Computed values

TiSe2 (titanium diselenide), 2D form by DFT-r2SCAN (remark: doubtful) -> frequency of the lowest Γ-point optical mode (negative values denote imaginary frequencies) 128.1 cm⁻¹
ScAlO3 (space group R3c) by DFT-PBE (remark: doubtful: it includes the strain energy of another functional's geometry) -> formation energy per atom -3.20 eV per atom
Sn2S3Se (space group P3m1, #156), -3.6% biaxial strain in the (0001) plane, other dimensions held by HSE06@PBE -> calculated VBM–CBM gap 0.92 eV
TiSi2O6 (space group C2, #5), +1.5% biaxial strain in the (001) plane by DFT-PBE -> lattice parameter a 9.622 Å, b lattice parameter 5.135 Å, c-axis lattice parameter 5.740 Å, volumetric mass density 2.343 g/cm³, average nearest-neighbor distance 1.654 Å, d_min(O–first shell) 1.631 Å